{"compound": "stibnite Sb2S3", "space_group": "Pnma", "system": "interstitial K", "method": "r²SCAN+rVV10", "remark": "this charge state isn't settled", "distance from the K atom to its nearest neighbour, S (charge -1) [Å]": 2.84}